Relaxed structures from a DFT study of an N vacancy near the interface of SiO2 on the polar faces of GaN

They can include metastable forms and reference structures, such as a clean host or a free molecule. Learned potentials proposed many of the starting structures, and made any amorphous part.

A reaction's end (Ga79H7N74O73Si33, charge +2), relaxed in r2SCAN:
266
Lattice="11.4786 0 0 -0.4415 11.4701 0 0.483 -0.349 25.1699" pbc="T T T"
N 2.301 8.896 0.4
N 8.498 7.333 0.52
N 9.365 4.279 0.663
N 3.225 5.762 0.705
N 0.142 6.518 0.678
N 4.565 11.328 0.71
N 1.904 0.542 0.816
N 1.02 3.527 0.839
N 10.722 9.654 0.801
N 7.732 10.475 0.834
N 10.324 1.282 0.876
N 7.211 2.016 0.862
N 4.124 2.834 0.912
N 6.334 5.043 0.94
Ga 3.98 9.559 1.166
Ga 1.9 7.103 1.252
Ga 10.352 7.815 1.26
Ga 1.039 10.171 1.31
Ga 6.765 0.23 1.446
Ga 3.683 1.042 1.414
Ga 8.988 2.522 1.438
Ga 11.136 4.792 1.359
Ga 8.118 5.561 1.385
Ga 4.994 6.385 1.386
Ga 7.485 8.705 1.447
Ga 0.573 1.773 1.499
Ga 5.889 3.271 1.492
Ga 2.763 4.065 1.466
Ga 9.492 11.001 1.496
N 4.127 9.38 3.14
N 1.915 7.107 3.223
N 10.281 7.848 3.231
N 11.162 4.784 3.305
N 8.105 5.58 3.312
N 4.998 6.345 3.308
N 7.224 8.617 3.303
N 1.048 10.142 3.259
N 6.775 0.205 3.366
N 3.682 0.979 3.353
N 0.596 1.741 3.409
N 8.967 2.513 3.376
N 5.881 3.272 3.4
N 2.783 4.043 3.376
N 9.439 10.916 3.405
Ga 0.145 6.58 3.916
Ga 5.425 8.123 3.935
Ga 2.367 8.873 3.914
Ga 1.919 0.446 3.99
Ga 10.306 1.244 4.041
Ga 7.205 1.996 4.028
Ga 4.106 2.762 4.033
Ga 1.015 3.534 4.012
Ga 9.411 4.298 4.003
Ga 6.329 5.073 3.99
Ga 3.228 5.839 3.961
Ga 8.56 7.33 3.997
Ga 10.771 9.613 3.959
Ga 7.664 10.42 4.019
Ga 4.557 11.157 3.961
N 1.907 0.435 5.924
N 7.189 1.98 5.947
N 1.013 3.515 5.93
N 9.393 4.296 5.93
N 6.321 5.061 5.922
N 3.247 5.819 5.892
N 0.146 6.574 5.871
N 8.528 7.339 5.922
N 5.446 8.113 5.883
N 2.373 8.882 5.866
N 10.769 9.612 5.896
N 7.656 10.384 5.941
N 4.559 11.142 5.908
N 10.302 1.219 5.97
N 4.098 2.753 5.961
Ga 1.925 7.094 6.515
Ga 6.765 0.19 6.584
Ga 3.666 0.947 6.57
Ga 0.61 1.726 6.592
Ga 8.955 2.503 6.565
Ga 5.875 3.277 6.582
Ga 2.765 4.05 6.576
Ga 11.17 4.784 6.558
Ga 8.07 5.559 6.614
Ga 5 6.329 6.584
Ga 10.3 7.846 6.561
Ga 7.203 8.605 6.596
Ga 4.127 9.366 6.583
Ga 1.039 10.131 6.59
Ga 9.441 10.875 6.57
N 1.943 7.086 8.434
N 6.776 0.179 8.525
N 3.657 0.94 8.508
N 0.623 1.707 8.535
N 8.935 2.489 8.478
N 5.859 3.269 8.512
N 2.732 4.049 8.504
N 11.158 4.753 8.488
N 5.005 6.313 8.534
N 10.283 7.835 8.496
N 7.211 8.594 8.543
N 4.141 9.352 8.54
N 9.454 10.85 8.502
N 8.048 5.543 8.561
N 1.035 10.127 8.555
Ga 10.285 1.211 9.041
Ga 0.177 6.559 9.025
Ga 4.063 2.766 9.08
Ga 4.556 11.167 9.139
Ga 7.176 1.986 9.152
Ga 0.992 3.497 9.213
Ga 9.389 4.255 9.152
Ga 3.23 5.81 9.191
Ga 8.531 7.317 9.21
Ga 5.471 8.065 9.223
Ga 2.353 8.831 9.161
Ga 10.764 9.578 9.226
Ga 7.69 10.381 9.178
Ga 1.924 0.431 9.25
Ga 6.276 5.023 9.258
N 10.245 1.212 10.91
N 0.235 6.549 10.885
N 3.996 2.784 10.956
N 7.133 1.982 11.094
N 9.369 4.228 11.081
N 3.24 5.792 11.105
N 2.391 8.823 11.104
N 7.753 10.393 11.114
N 4.544 11.178 11.105
N 0.913 3.457 11.226
N 8.526 7.286 11.174
N 5.493 8.074 11.234
N 10.796 9.51 11.245
N 1.939 0.427 11.301
N 6.225 4.98 11.257
Ga 4.144 9.372 11.507
Ga 11.118 4.868 11.629
Ga 6.809 0.182 11.705
Ga 0.444 1.596 11.729
Ga 8.931 2.44 11.69
Ga 5.725 3.141 11.738
Ga 10.359 7.618 11.694
Ga 9.547 10.931 11.692
Ga 3.76 1.071 11.763
Ga 2.733 4.027 11.808
Ga 8.026 5.471 11.777
Ga 1.909 7.021 11.804
Ga 7.287 8.634 11.872
Ga 1.096 10.05 11.927
Ga 4.924 6.286 11.976
O 10.626 6.053 13.078
O 10.965 0.337 13.197
O 4.863 2.007 13.203
H 2.765 3.957 13.329
H 1.692 6.906 13.306
O 8.919 1.973 13.441
O 6.198 11.266 13.429
O 8.173 5.298 13.563
O 7.458 8.915 13.66
O 1.394 9.687 13.666
O 4.809 6.342 13.801
Si 9.813 0.916 14.264
Si 9.594 5.564 14.255
Si 7.089 10.322 14.379
O 8.496 11.1 14.746
Si 4.926 2.36 14.815
O 6.026 3.572 14.88
O 3.143 8.019 14.908
Si 2.345 9.424 14.924
O 3.513 10.572 14.884
O 10.115 4.223 14.966
Si 3.925 6.623 15.127
O 3.477 2.845 15.342
O 2.821 5.428 15.325
O 9.6 6.794 15.307
O 10.553 1.655 15.493
O 5.392 1.114 15.726
O 0.952 3.473 15.68
O 6.094 10.161 15.658
Si 10.865 3.183 15.945
Si 2.469 3.97 15.928
Si 4.719 10.983 15.896
O 7.337 5.773 16.042
Si 6.742 4.249 16.17
O 1.499 9.486 16.29
Si 8.476 6.882 16.449
O 4.762 6.736 16.555
O 7.869 3.231 16.71
O 8.1 8.448 16.666
O 10.435 9.75 16.82
O 5.587 4.38 17.31
O 4.229 10.62 17.397
O 10.316 3.324 17.486
O 2.581 4.056 17.521
Si 0.426 9.445 17.464
Si 8.954 9.579 17.464
O 8.051 10.912 17.657
Si 5.236 5.873 17.862
O 9.075 6.414 17.884
Si 8.787 3.144 18.049
O 0.461 8.005 18.24
O 0.827 10.607 18.534
O 6.56 6.361 18.716
O 8.527 1.756 18.825
Si 4.803 -0.253 18.881
Si 2.721 4.791 18.928
O 4.031 5.75 18.936
Si 7.93 0.262 18.951
O 3.856 1.072 18.967
O 9.313 9.134 18.993
O 6.328 0.25 19.096
O 8.311 4.292 19.113
Si 8.096 5.903 19.066
O 1.433 5.707 19.28
Si 0.941 7.22 19.574
O 2.912 3.548 19.946
Si 1.099 -0.246 20.015
Si 3.016 1.946 20.044
O 3.946 10.048 19.961
O 1.52 1.316 20.086
O 2.196 8.025 20.208
Si 9.34 10.053 20.329
O 8.045 11.013 20.31
O 8.555 6.531 20.487
O 10.609 11.038 20.484
O 11.187 7.098 20.656
Si 2.813 9.348 20.898
O 1.623 10.441 21.063
Si 9.719 7.331 21.276
O 3.85 1.744 21.413
O 9.39 8.906 21.459
O 3.244 8.855 22.425
O 4.746 11.067 22.453
Si 4.735 1.134 22.56
O 9.61 6.788 22.847
O 6.097 1.968 22.87
Ga 6.603 3.622 23.155
O 10.981 4.661 23.49
O 2.365 4.975 23.542
O 1.117 7.647 23.507
O 9.771 2.254 23.601
O 8.211 4.267 23.586
O 1.149 1.235 23.691
O 5.03 4.293 23.712
O 4.372 6.777 23.691
Si 2.271 8.725 23.73
O 7.678 -0.246 23.782
O 7.017 6.61 23.758
O 8.218 8.748 23.784
O 1.676 10.241 23.84
O 9.872 10.737 23.785
O 3.733 1.078 23.88
Ga 0.791 5.879 23.887
Si 9.748 3.793 24.017
Si 8.54 7.202 23.959
Ga 5.538 10.643 23.993
Ga 10.893 0.952 24.076
Si 3.815 5.284 24.098
Si 2.337 0.326 24.226
Si 8.419 10.265 24.222
Si 5.706 7.264 24.456
O 5.625 8.856 24.663
H 7.714 1.587 25.01
H 1.534 3.123 24.986
H 11.151 9.413 24.953
H 4.585 2.481 25.064
H 6.866 4.765 25.102

A reaction's end (Ga79H7N74O73Si33, charge +2), relaxed in HSE06:
266
Lattice="11.4786 0 0 -0.4415 11.4701 0 0.483 -0.349 25.1699" pbc="T T T"
N 2.276 8.88 0.415
N 8.418 7.24 0.483
H 5.36 7.41 0.582
N 9.357 4.223 0.679
N 6.255 4.821 0.711
N 3.169 5.727 0.677
N 0.118 6.495 0.676
N 4.546 11.315 0.706
N 1.854 0.496 0.833
N 0.964 3.486 0.831
N 10.675 9.591 0.802
N 7.71 10.408 0.83
N 10.289 1.232 0.875
N 7.201 1.928 0.891
N 4.072 2.792 0.959
Ga 3.913 9.59 1.157
Ga 7.989 5.438 1.269
Ga 1.866 7.084 1.258
Ga 10.308 7.75 1.254
Ga 0.982 10.134 1.313
Ga 3.63 1.002 1.42
Ga 8.966 2.473 1.435
Ga 2.688 4.004 1.449
Ga 11.096 4.765 1.354
Ga 4.921 5.942 1.403
Ga 7.549 8.653 1.443
Ga 6.752 0.158 1.457
Ga 0.525 1.732 1.497
Ga 5.867 3.145 1.529
Ga 9.465 10.96 1.489
N 4.098 9.326 3.11
N 8.039 5.512 3.24
N 1.885 7.063 3.222
N 10.235 7.794 3.221
N 11.129 4.746 3.302
N 4.968 6.254 3.274
N 7.193 8.553 3.274
N 1.008 10.09 3.259
N 6.747 0.139 3.373
N 3.645 0.919 3.358
N 0.559 1.696 3.408
N 8.935 2.458 3.377
N 5.847 3.199 3.43
N 2.741 3.997 3.365
N 9.404 10.864 3.399
Ga 0.108 6.535 3.911
Ga 5.394 8.055 3.886
Ga 2.335 8.83 3.906
Ga 1.879 0.397 3.988
Ga 10.271 1.194 4.038
Ga 7.183 1.929 4.036
Ga 4.062 2.707 4.034
Ga 0.972 3.49 4.009
Ga 9.365 4.254 3.97
Ga 6.31 4.997 3.995
Ga 3.183 5.784 3.962
Ga 8.513 7.247 3.967
Ga 10.73 9.56 3.954
Ga 7.635 10.357 4.016
Ga 4.527 11.104 3.96
N 5.415 8.059 5.843
N 1.878 0.391 5.919
N 0.983 3.473 5.924
N 9.359 4.256 5.904
N 6.293 5.013 5.918
N 3.218 5.775 5.884
N 0.117 6.535 5.862
N 8.497 7.284 5.895
N 2.348 8.841 5.854
N 10.738 9.566 5.888
N 7.628 10.332 5.934
N 4.532 11.095 5.903
N 10.273 1.173 5.966
N 7.162 1.929 5.95
N 4.064 2.708 5.959
Ga 11.136 4.743 6.542
Ga 1.897 7.054 6.505
Ga 10.265 7.803 6.548
Ga 6.74 0.14 6.581
Ga 3.637 0.901 6.566
Ga 0.582 1.684 6.584
Ga 8.93 2.464 6.553
Ga 5.845 3.228 6.577
Ga 2.734 4.006 6.572
Ga 8.043 5.513 6.606
Ga 4.973 6.284 6.574
Ga 7.174 8.552 6.574
Ga 4.104 9.317 6.569
Ga 1.009 10.088 6.58
Ga 9.413 10.829 6.564
N 1.922 7.053 8.42
N 6.755 0.142 8.519
N 3.637 0.903 8.502
N 0.601 1.672 8.523
N 8.915 2.458 8.465
N 5.837 3.234 8.505
N 2.709 4.015 8.497
N 11.134 4.72 8.47
N 4.983 6.279 8.522
N 10.257 7.803 8.484
N 7.188 8.557 8.521
N 4.122 9.317 8.527
N 1.012 10.093 8.541
N 9.432 10.812 8.494
N 8.024 5.512 8.55
Ga 10.263 1.177 9.025
Ga 0.153 6.524 9.005
Ga 7.158 1.952 9.141
Ga 4.041 2.731 9.072
Ga 9.366 4.225 9.139
Ga 2.33 8.8 9.146
Ga 4.538 11.133 9.133
Ga 1.902 0.398 9.24
Ga 0.967 3.463 9.201
Ga 3.208 5.778 9.18
Ga 8.506 7.286 9.202
Ga 5.453 8.03 9.212
Ga 10.745 9.544 9.22
Ga 7.668 10.343 9.168
Ga 6.256 4.99 9.251
N 10.229 1.186 10.89
N 3.983 2.76 10.948
N 0.219 6.524 10.862
N 7.121 1.959 11.078
N 9.352 4.209 11.066
N 3.224 5.769 11.095
N 2.373 8.804 11.085
N 7.74 10.37 11.103
N 4.531 11.151 11.104
N 0.891 3.43 11.21
N 6.213 4.957 11.249
N 8.507 7.271 11.166
N 5.48 8.055 11.217
N 10.789 9.487 11.246
N 1.928 0.408 11.279
Ga 4.125 9.344 11.484
Ga 11.1 4.847 11.608
Ga 6.799 0.161 11.696
Ga 3.747 1.051 11.746
Ga 0.428 1.57 11.716
Ga 8.919 2.418 11.666
Ga 5.714 3.12 11.731
Ga 10.345 7.593 11.677
Ga 9.537 10.911 11.676
Ga 2.712 4.002 11.791
Ga 8.016 5.452 11.775
Ga 1.891 7.002 11.781
Ga 7.271 8.621 11.877
Ga 1.094 10.036 11.927
Ga 4.91 6.268 11.961
O 10.619 6.054 13.046
O 10.982 0.352 13.166
O 4.876 2.048 13.204
H 2.729 3.936 13.32
H 1.669 6.934 13.293
O 6.661 -0.166 13.432
O 8.955 1.994 13.422
O 8.189 5.304 13.56
O 7.429 8.944 13.66
O 1.486 9.762 13.664
O 4.801 6.372 13.78
Si 9.843 0.938 14.243
Si 9.609 5.577 14.245
Si 7.103 10.36 14.383
O 8.531 11.118 14.712
Si 4.959 2.411 14.816
O 6.064 3.616 14.885
O 3.159 8.051 14.907
Si 2.4 9.474 14.945
O 3.575 10.603 14.95
O 10.159 4.248 14.952
Si 3.94 6.655 15.118
O 3.514 2.899 15.342
O 2.834 5.466 15.318
O 9.63 6.817 15.282
O 10.595 1.682 15.459
O 5.427 1.175 15.731
O 0.99 3.496 15.685
O 6.144 10.237 15.693
Si 10.903 3.205 15.931
Si 2.499 4.012 15.934
O 7.383 5.822 16.044
Si 4.768 11.052 15.953
Si 6.785 4.296 16.171
O 1.559 9.553 16.31
Si 8.53 6.925 16.446
O 4.799 6.768 16.53
O 7.911 3.281 16.713
O 8.205 8.501 16.678
O 10.529 9.828 16.869
O 5.634 4.429 17.308
O 10.358 3.346 17.467
O 2.618 4.113 17.522
Si 0.523 9.557 17.515
Si 9.048 9.624 17.496
O 4.29 10.746 17.469
O 8.146 10.953 17.691
Si 5.286 5.924 17.847
O 9.13 6.451 17.873
Si 8.834 3.193 18.046
O 0.58 8.138 18.323
O 0.932 10.752 18.55
O 6.614 6.415 18.693
O 8.589 1.809 18.826
Si 2.777 4.849 18.925
O 4.081 5.814 18.915
Si 4.917 -0.215 18.983
Si 8.04 0.306 18.986
O 9.412 9.186 19.024
O 8.372 4.345 19.102
Si 8.144 5.949 19.055
O 6.45 0.243 19.161
O 4.009 1.111 19.209
O 1.494 5.775 19.272
Si 1.026 7.279 19.619
O 2.973 3.626 19.951
O 4.069 10.029 20.007
Si 1.228 -0.162 20.063
Si 3.167 2.057 20.22
O 1.684 1.377 20.264
O 2.29 8.027 20.306
O 8.188 11.087 20.342
Si 9.462 10.107 20.357
O 8.609 6.609 20.457
O 10.74 11.078 20.521
O 11.252 7.135 20.671
Si 2.912 9.374 20.938
O 1.732 10.463 21.072
Si 9.776 7.373 21.265
O 9.479 8.951 21.481
O 4.036 2.088 21.59
O 5.27 -0.12 22.461
O 3.323 8.948 22.496
Si 4.814 1.392 22.781
O 9.642 6.795 22.823
O 6.045 2.149 23.531
O 4.935 4.441 23.532
O 11.021 4.619 23.515
O 2.291 4.982 23.523
O 1.154 7.646 23.489
O 9.727 2.254 23.615
O 8.325 4.443 23.622
O 6.938 6.619 23.608
O 1.086 1.204 23.717
O 4.223 6.85 23.73
Si 2.283 8.733 23.744
O 7.708 -0.29 23.782
O 8.201 8.672 23.793
O 9.867 10.678 23.817
O 3.654 1.089 23.937
Ga 6.609 3.881 23.923
Ga 0.752 5.899 23.873
Si 8.507 7.104 23.904
O 1.638 10.223 23.859
Si 9.76 3.796 24.023
Ga 5.534 10.743 23.971
Ga 10.824 0.925 24.064
Si 3.732 5.3 24.053
Si 2.283 0.308 24.239
Si 5.649 7.371 24.164
Si 8.412 10.19 24.218
O 5.567 8.906 24.542
H 7.651 1.527 25.039
H 1.465 3.079 24.98
H 11.109 9.364 24.957
H 4.599 2.417 25.114

A reaction's end (Ga79H7N74O73Si33, charge +2), relaxed in HSE06:
266
Lattice="11.4786 0 0 -0.4415 11.4701 0 0.483 -0.349 25.1699" pbc="T T T"
N 2.307 8.904 0.41
N 8.503 7.343 0.525
N 9.369 4.287 0.671
N 3.232 5.768 0.715
N 0.15 6.523 0.689
N 4.571 11.332 0.721
N 1.913 0.546 0.829
N 1.026 3.534 0.85
N 10.726 9.661 0.81
N 7.737 10.482 0.847
N 10.33 1.291 0.885
N 7.216 2.021 0.875
N 4.129 2.84 0.923
N 6.341 5.046 0.949
Ga 3.984 9.567 1.175
Ga 1.907 7.109 1.258
Ga 10.361 7.821 1.265
Ga 1.043 10.177 1.316
Ga 3.691 1.048 1.424
Ga 8.994 2.529 1.444
Ga 11.141 4.798 1.365
Ga 8.121 5.569 1.389
Ga 4.997 6.376 1.399
Ga 6.769 0.236 1.455
Ga 0.579 1.779 1.505
Ga 5.894 3.276 1.502
Ga 2.768 4.07 1.473
Ga 7.501 8.713 1.453
Ga 9.499 11.01 1.501
N 4.131 9.384 3.144
N 1.92 7.113 3.228
N 10.285 7.854 3.235
N 11.166 4.79 3.311
N 8.109 5.586 3.315
N 5.002 6.35 3.317
N 7.228 8.622 3.304
N 1.053 10.146 3.263
N 6.779 0.209 3.374
N 3.687 0.983 3.361
N 0.6 1.746 3.413
N 8.971 2.519 3.381
N 5.885 3.277 3.409
N 2.787 4.05 3.382
N 9.443 10.922 3.409
Ga 0.149 6.585 3.918
Ga 5.43 8.128 3.937
Ga 2.371 8.878 3.917
Ga 1.922 0.451 3.993
Ga 10.309 1.249 4.043
Ga 7.209 2.001 4.032
Ga 4.11 2.767 4.037
Ga 1.018 3.54 4.015
Ga 9.414 4.304 4.005
Ga 6.334 5.078 3.995
Ga 3.231 5.844 3.966
Ga 8.563 7.335 3.999
Ga 10.775 9.619 3.961
Ga 7.668 10.425 4.021
Ga 4.56 11.161 3.965
N 1.91 0.439 5.924
N 7.192 1.984 5.948
N 1.016 3.52 5.931
N 9.395 4.301 5.931
N 6.324 5.067 5.924
N 3.248 5.824 5.895
N 0.148 6.579 5.872
N 8.531 7.343 5.923
N 5.449 8.118 5.885
N 2.376 8.886 5.868
N 10.771 9.616 5.896
N 7.659 10.388 5.941
N 4.561 11.146 5.91
N 10.305 1.224 5.971
N 4.101 2.758 5.963
Ga 1.927 7.098 6.515
Ga 6.768 0.195 6.581
Ga 3.668 0.952 6.567
Ga 0.613 1.731 6.59
Ga 8.959 2.508 6.563
Ga 5.878 3.282 6.581
Ga 2.767 4.054 6.574
Ga 11.172 4.789 6.556
Ga 8.073 5.564 6.613
Ga 5.003 6.334 6.583
Ga 10.302 7.851 6.56
Ga 7.206 8.61 6.594
Ga 4.13 9.37 6.583
Ga 1.041 10.136 6.587
Ga 9.444 10.879 6.567
N 1.942 7.09 8.432
N 6.777 0.183 8.52
N 3.658 0.944 8.504
N 0.625 1.711 8.531
N 8.937 2.494 8.475
N 5.861 3.274 8.51
N 2.733 4.054 8.5
N 11.159 4.758 8.484
N 5.006 6.317 8.531
N 10.284 7.84 8.494
N 7.213 8.598 8.539
N 4.143 9.356 8.539
N 1.035 10.132 8.549
N 9.455 10.853 8.498
N 8.048 5.549 8.559
Ga 10.287 1.215 9.032
Ga 0.176 6.562 9.022
Ga 7.178 1.99 9.145
Ga 4.064 2.77 9.072
Ga 9.389 4.26 9.145
Ga 4.559 11.173 9.131
Ga 1.925 0.434 9.243
Ga 0.992 3.501 9.207
Ga 3.231 5.815 9.184
Ga 8.531 7.322 9.205
Ga 5.473 8.067 9.217
Ga 2.352 8.836 9.154
Ga 10.766 9.583 9.221
Ga 7.691 10.386 9.17
Ga 6.277 5.028 9.255
N 10.247 1.217 10.9
N 3.996 2.788 10.947
N 0.23 6.552 10.882
N 7.133 1.987 11.084
N 9.369 4.232 11.073
N 3.24 5.796 11.097
N 2.39 8.83 11.095
N 7.754 10.4 11.105
N 4.543 11.181 11.095
N 0.909 3.46 11.217
N 8.524 7.292 11.169
N 5.492 8.079 11.225
N 10.796 9.514 11.237
N 1.94 0.431 11.293
N 6.225 4.984 11.252
Ga 4.144 9.376 11.483
Ga 11.114 4.872 11.623
Ga 6.808 0.187 11.692
Ga 3.76 1.076 11.749
Ga 0.446 1.6 11.712
Ga 8.931 2.443 11.674
Ga 5.724 3.145 11.725
Ga 10.356 7.624 11.683
Ga 9.549 10.936 11.679
Ga 2.73 4.03 11.793
Ga 8.028 5.475 11.772
Ga 1.908 7.026 11.79
Ga 7.285 8.643 11.861
Ga 1.096 10.053 11.922
Ga 4.921 6.291 11.97
O 10.619 6.054 13.073
O 10.96 0.343 13.18
O 4.85 2.02 13.194
H 2.759 3.956 13.319
H 1.687 6.911 13.297
O 8.93 1.981 13.423
O 6.193 11.28 13.415
O 8.178 5.296 13.555
O 7.444 8.934 13.645
O 1.403 9.682 13.657
O 4.787 6.352 13.795
Si 9.814 0.922 14.246
Si 9.592 5.562 14.252
Si 7.081 10.339 14.363
O 8.49 11.112 14.724
Si 4.908 2.356 14.809
O 6.013 3.559 14.893
O 3.119 8.002 14.927
Si 2.332 9.409 14.928
O 3.504 10.546 14.899
O 10.118 4.227 14.969
Si 3.91 6.611 15.126
O 3.461 2.841 15.334
O 2.809 5.415 15.316
O 9.583 6.785 15.309
O 10.552 1.655 15.476
O 6.093 10.176 15.645
O 5.361 1.105 15.713
O 0.943 3.467 15.69
Si 10.856 3.178 15.943
Si 2.458 3.964 15.927
Si 4.711 10.976 15.897
O 7.326 5.753 16.046
Si 6.73 4.232 16.18
O 1.47 9.473 16.281
Si 8.461 6.861 16.453
O 4.748 6.709 16.555
O 7.857 3.218 16.719
O 8.082 8.423 16.682
O 10.415 9.715 16.823
O 5.582 4.364 17.322
O 4.24 10.614 17.402
O 10.303 3.303 17.482
O 2.576 4.06 17.516
Si 0.408 9.422 17.461
Si 8.939 9.553 17.472
O 8.044 10.889 17.666
Si 5.228 5.856 17.864
O 9.061 6.387 17.883
Si 8.778 3.126 18.051
O 0.462 7.987 18.244
O 0.802 10.589 18.522
O 6.552 6.339 18.72
O 8.518 1.738 18.823
Si 2.717 4.776 18.93
O 4.027 5.732 18.942
Si 4.366 11.195 18.89
Si 7.928 0.244 18.956
O 3.863 1.049 18.989
O 9.304 9.118 18.998
O 6.33 0.225 19.111
O 8.306 4.271 19.119
Si 8.086 5.88 19.067
O 1.432 5.692 19.291
Si 0.935 7.202 19.578
O 2.908 3.524 19.935
Si 1.09 -0.264 20.001
Si 3.003 1.924 20.044
O 3.946 10.022 19.961
O 1.507 1.297 20.06
O 2.186 8.007 20.217
Si 9.336 10.037 20.33
O 8.048 11.003 20.314
O 8.551 6.509 20.484
O 10.607 11.015 20.485
O 11.177 7.084 20.654
Si 2.806 9.332 20.895
O 1.62 10.427 21.041
Si 9.709 7.316 21.271
O 3.797 1.717 21.432
O 9.379 8.889 21.455
O 3.233 8.854 22.427
O 4.747 11.075 22.472
Si 4.725 1.137 22.558
O 6.078 1.994 22.816
O 9.595 6.788 22.845
Ga 6.604 3.632 23.136
O 10.978 4.681 23.507
O 1.123 7.653 23.531
O 9.793 2.27 23.609
O 8.209 4.258 23.596
O 2.382 4.987 23.553
O 1.161 1.238 23.715
O 5.05 4.316 23.727
O 4.382 6.79 23.706
Si 2.275 8.731 23.741
O 7.68 -0.237 23.805
O 7.021 6.626 23.771
O 8.228 8.761 23.798
O 9.871 10.75 23.808
O 3.746 1.085 23.897
Ga 0.805 5.883 23.898
O 1.694 10.251 23.851
Si 9.751 3.805 24.025
Si 8.541 7.214 23.965
Ga 5.542 10.649 24.006
Ga 10.902 0.962 24.085
Si 3.83 5.297 24.109
Si 2.351 0.333 24.242
Si 8.421 10.276 24.24
Si 5.713 7.272 24.476
O 5.632 8.863 24.685
H 7.72 1.59 25.027
H 1.54 3.126 25
H 11.155 9.421 24.965
H 4.587 2.481 25.077
H 6.866 4.764 25.112
